DFT results

Task: estimate the HSE06 on r²SCAN geometries result for an O atom (neighbours Ga at 1.93 Å (which has 4 O), Zn at 1.94 Å (4 O), Ga at 2.16 Å (4 O), In at 2.17 Å (5 O); 2.1 Å from the defect) at an O vacancy (charge +1; the missing O was bonded to 1 Ga and 2 Zn; nearest metals Zn at 1.8 Å, Ga at 1.8 Å, Zn at 2.3 Å, Zn at 2.6 Å and Zn at 3.2 Å) in InGaZnO4 with an amorphous structure (remark: a learned potential made the glass; it may ionize in a larger cell; this form is never the stable one in HSE06).
Answer: net s spin on the atom (in its PAW sphere) 0.008 electrons and net p spin on the atom (in its PAW sphere) 0.045 electrons